Crystal	System	Theory	Remark	Result
the reaction Rh(EtCp)(chd)* + O* → Rh(EtCp)* + cyclo[CH(O)CHCH2CH2CHCH]* on Rh(211) precovered with 7.9 O per nm²	1.78 nm² cell, chd: 1,3-cyclohexadiene	harmonic transition-state theory on RPBE//rev-vdW-DF2	the layer rearranges into a higher form than its reference, and a lower one may exist; an adsorbate's ring lies on the surface, and has nearly left its metal; the barrier may be too high, as the path starts above the reactants' lowest state; the barrier may be too low, as DFT didn't follow the whole path; DFT didn't follow the whole path; may be too fast, as any rise to the separated fragments isn't counted	log10 of the forward rate constant in s⁻¹ (200 °C, per site at unit coverages) -17.8; log10 of the forward rate constant in s⁻¹ (300 °C, per site at unit coverages) -12.3; log10 of the forward rate constant in s⁻¹ (400 °C, per site at unit coverages) -8.5
reaction Mo(N(CH3)2)4* → Mo(N(CH3)2)3* + N(CH3)2* on Si-terminated tetragonal MoSi2(112) precovered with 3.6 N(CH3)2 per nm²	1.65 nm² surface supercell	harmonic transition-state theory on optB88-vdW//rev-vdW-DF2	the same calculation in rev-vdW-DF2 missed its lab check on clean surfaces' barriers; may be too fast, as any rise to the separated fragments isn't counted	log10 of the forward rate constant in s⁻¹ (200 °C) -4.2; log10 of the forward rate constant in s⁻¹ (300 °C) -1.5; log10 of the forward rate constant in s⁻¹ (400 °C) 0.4; log10 of the reaction probability per collision from the gas (300 °C, if the layer doesn't block it) -12.0
elementary step CH3CH2OH* ⟶ CH3CH2O* + H* on a Ru(0001) surface precovered with 1,5-cyclooctadiene at 1.3 nm⁻²	1.59 nm² cell, cod: 1,5-cyclooctadiene	harmonic transition-state theory on rev-vdW-DF2	this method missed its lab check on clean surfaces' barriers	log10 of the forward rate constant in s⁻¹ (200 °C) 8.7; log10 of the forward rate constant in s⁻¹ (300 °C) 9.4; log10 of the forward rate constant in s⁻¹ (400 °C) 9.8; log10 of the backward rate constant in s⁻¹ (300 °C, per site at unit coverages) 2.8
the reaction CH3CH2CH2* → CH3CH2CH* + H* on Al-terminated D023-ZrAl3(110)	-	harmonic transition-state theory on r²SCAN+rVV10//rev-vdW-DF2	the same calculation in rev-vdW-DF2 missed its lab check on barriers	log10 of the forward rate constant in s⁻¹ (200 °C) 0.4; log10 of the forward rate constant in s⁻¹ (300 °C) 2.6; log10 of the forward rate constant in s⁻¹ (400 °C) 4.1; log10 of the backward rate constant in s⁻¹ (300 °C, per site at unit coverages) 0.7
the reaction RuH(PF3)4* → RuH(PF3)3* + PF3* on Al/Ru-terminated RuAl(110)	-	harmonic transition-state theory on r²SCAN+rVV10//rev-vdW-DF2	the same calculation in rev-vdW-DF2 missed its lab check on barriers; a lower path, on which other bonds change too, may exist; the slab's lower magnetic state isn't used	log10 of the forward rate constant in s⁻¹ (200 °C) 9.2; log10 of the forward rate constant in s⁻¹ (300 °C) 10.0; log10 of the forward rate constant in s⁻¹ (400 °C) 10.6; log10 of the backward rate constant in s⁻¹ (300 °C, per site at unit coverages) 0.7
breakdown of CH2C already adsorbed on Al-terminated Ni2Al3(10-11) into CH2* and adsorbed C	-	harmonic transition-state theory on optB88-vdW//rev-vdW-DF2	the same calculation in rev-vdW-DF2 missed its lab check on barriers	log10 of the forward rate constant in s⁻¹ (200 °C) -3.7; log10 of the forward rate constant in s⁻¹ (300 °C) -0.7; log10 of the forward rate constant in s⁻¹ (400 °C) 1.4; log10 of the backward rate constant in s⁻¹ (300 °C, per site at unit coverages) -5.0
reaction Ni(dmap)2* → Ni(CH3N(CH3)CHCH(CH3)O)(dmap)* + H* on Ni/Si-terminated NiSi(111) precovered with 2.6 H per nm²	1.54 nm² cell, dmap: 1-dimethylamino-2-propoxide	harmonic transition-state theory on r²SCAN+rVV10//rev-vdW-DF2	the same calculation in rev-vdW-DF2 missed its lab check on clean surfaces' barriers; may be too fast, as any rise to the separated fragments isn't counted; further bonds break past the saddle	log10 of the forward rate constant in s⁻¹ (200 °C) -7.6; log10 of the forward rate constant in s⁻¹ (300 °C) -3.8; log10 of the forward rate constant in s⁻¹ (400 °C) -1.1; log10 of the reaction probability per collision from the gas (300 °C, if the layer doesn't block it) 0.0
dissociation of adsorbed CO into C and O adatoms on Mo(110) with 6.2 preadsorbed Br atoms per nm²	1.12 nm² surface supercell	harmonic transition-state theory on RPBE//rev-vdW-DF2	the barrier may be too high, as the path starts above the reactants' lowest state	log10 of the forward rate constant in s⁻¹ (200 °C) -2.8; log10 of the forward rate constant in s⁻¹ (300 °C) -0.2; log10 of the forward rate constant in s⁻¹ (400 °C) 1.6; log10 of the backward rate constant in s⁻¹ (300 °C, per site at unit coverages) -8.9
the reaction Ti(HI)(NH)I3* → Ti(NH)I3* + HI* on N/Ti-terminated TiN(100)	-	harmonic transition-state theory on rev-vdW-DF2	this method missed its lab check on barriers	log10 of the forward rate constant in s⁻¹ (200 °C) 12.5; log10 of the forward rate constant in s⁻¹ (300 °C) 12.6; log10 of the forward rate constant in s⁻¹ (400 °C) 12.6
CHCCCHO* + O* -> CHCCCO* + OH* on Ir (100)	-	harmonic transition-state theory on optB88-vdW//rev-vdW-DF2	the same calculation in rev-vdW-DF2 missed its lab check on barriers	log10 of the forward rate constant in s⁻¹ (200 °C, per site at unit coverages) 3.3; log10 of the forward rate constant in s⁻¹ (300 °C, per site at unit coverages) 5.1; log10 of the forward rate constant in s⁻¹ (400 °C, per site at unit coverages) 6.5; log10 of the backward rate constant in s⁻¹ (300 °C, per site at unit coverages) 2.7
CH2C(O)O* + O* -> CHC(O)O* + OH* on Pt (111)	-	harmonic transition-state theory on rev-vdW-DF2	this method missed its lab check on barriers	log10 of the forward rate constant in s⁻¹ (200 °C, per site at unit coverages) 1.2; log10 of the forward rate constant in s⁻¹ (300 °C, per site at unit coverages) 3.3; log10 of the forward rate constant in s⁻¹ (400 °C, per site at unit coverages) 4.8; log10 of the backward rate constant in s⁻¹ (300 °C, per site at unit coverages) 2.5
the reaction CH3CH2CH2* → CH3CHCH2* + H* on Co/Si-terminated CoSi2(110)	-	harmonic transition-state theory on rev-vdW-DF2	this method missed its lab check on barriers	log10 of the forward rate constant in s⁻¹ (200 °C) 6.8; log10 of the forward rate constant in s⁻¹ (300 °C) 7.9; log10 of the forward rate constant in s⁻¹ (400 °C) 8.7; log10 of the backward rate constant in s⁻¹ (300 °C, per site at unit coverages) 6.7
the reaction Mo(NH3)Br* → MoBr* + NH3* on Mo/N-terminated β-Mo2N(001)	-	harmonic transition-state theory on rev-vdW-DF2	this method missed its lab check on barriers	log10 of the forward rate constant in s⁻¹ (200 °C) 6.1; log10 of the forward rate constant in s⁻¹ (300 °C) 7.2; log10 of the forward rate constant in s⁻¹ (400 °C) 8.0
the reaction Al(C2H5)3* → Al(C2H5)2* + C2H5* on Al-terminated θ-CuAl2(001) precovered with 2.2 Me-amd per nm²	1.83 nm² cell, Me-amd: N,N'-dimethylacetamidinate	harmonic transition-state theory on r²SCAN+rVV10//rev-vdW-DF2	the same calculation in rev-vdW-DF2 missed its lab check on clean surfaces' barriers; the surface itself rearranges; the layer has a lower arrangement that the search missed; the barrier may be too high, as the path starts above the reactants' lowest state; the saddle has no imaginary mode on a rigid slab; the layer rearranges into a higher form than its reference, and a lower one may exist; may be too fast, as any rise to the separated fragments isn't counted	log10 of the forward rate constant in s⁻¹ (200 °C) 7.0; log10 of the forward rate constant in s⁻¹ (300 °C) 7.6; log10 of the forward rate constant in s⁻¹ (400 °C) 8.1
reaction Ni(CH3CH(CH2)CH3)Cl* → NiCl* + CH3CH(CH2)CH3* on Al-terminated NiAl(100)	-	harmonic transition-state theory on rev-vdW-DF2	this method missed its lab check on barriers; the saddle has no imaginary mode on a rigid slab	log10 of the forward rate constant in s⁻¹ (200 °C) 8.1; log10 of the forward rate constant in s⁻¹ (300 °C) 8.9; log10 of the forward rate constant in s⁻¹ (400 °C) 9.5; log10 of the backward rate constant in s⁻¹ (300 °C, per site at unit coverages) 6.6
the reaction SiFCH3* → CH3* + SiF* on Si-terminated ZrSi2(021) (axes c < a < b)	-	harmonic transition-state theory on optB88-vdW//rev-vdW-DF2	the same calculation in rev-vdW-DF2 missed its lab check on barriers	log10 of the forward rate constant in s⁻¹ (200 °C) -2.4; log10 of the forward rate constant in s⁻¹ (300 °C) 0.1; log10 of the forward rate constant in s⁻¹ (400 °C) 1.9; log10 of the backward rate constant in s⁻¹ (300 °C, per site at unit coverages) -3.3
the reaction CH3CH(CH3)NCCH3* → CH3CH(CH3)NCCH2* + H* on Al/Cu-terminated η2-CuAl(001) (axes b < c < a)	-	harmonic transition-state theory on optB88-vdW//rev-vdW-DF2	the same calculation in rev-vdW-DF2 missed its lab check on barriers	log10 of the forward rate constant in s⁻¹ (200 °C) 2.8; log10 of the forward rate constant in s⁻¹ (300 °C) 4.5; log10 of the forward rate constant in s⁻¹ (400 °C) 5.7; log10 of the backward rate constant in s⁻¹ (300 °C, per site at unit coverages) 4.7
dissociation of adsorbed CH3CHC into CH2CHC* and H* on Si-terminated Mo5Si3(110)	-	harmonic transition-state theory on optB88-vdW//rev-vdW-DF2	the same calculation in rev-vdW-DF2 missed its lab check on barriers	log10 of the forward rate constant in s⁻¹ (200 °C) 2.1; log10 of the forward rate constant in s⁻¹ (300 °C) 4.0; log10 of the forward rate constant in s⁻¹ (400 °C) 5.3; log10 of the backward rate constant in s⁻¹ (300 °C, per site at unit coverages) 4.1
reaction H2* + Cl* → HCl* + H* on Si-terminated TaSi2(10-12) precovered with 9.2 Cl per nm²	1.53 nm² surface supercell	harmonic transition-state theory on r²SCAN+rVV10//rev-vdW-DF2	the same calculation in rev-vdW-DF2 missed its lab check on clean surfaces' barriers; the surface itself rearranges; the layer rearranges into a lower form than its reference; the layer rearranges into a higher form than its reference, and a lower one may exist; an adsorbed state may be short-lived; the layer has a lower arrangement that the search missed; may include a further rebuilding of the surface; the layer is metastable	log10 of the forward rate constant in s⁻¹ (200 °C, per site at unit coverages) -2.4; log10 of the forward rate constant in s⁻¹ (300 °C, per site at unit coverages) -0.3; log10 of the forward rate constant in s⁻¹ (400 °C, per site at unit coverages) 1.1
reaction HfHCpCl2* → HfCpCl2* + H* on Hf/N-terminated HfN(100)	-	harmonic transition-state theory on RPBE//rev-vdW-DF2	-	log10 of the forward rate constant in s⁻¹ (200 °C) 3.5; log10 of the forward rate constant in s⁻¹ (300 °C) 5.2; log10 of the forward rate constant in s⁻¹ (400 °C) 6.5; log10 of the backward rate constant in s⁻¹ (300 °C, per site at unit coverages) 9.1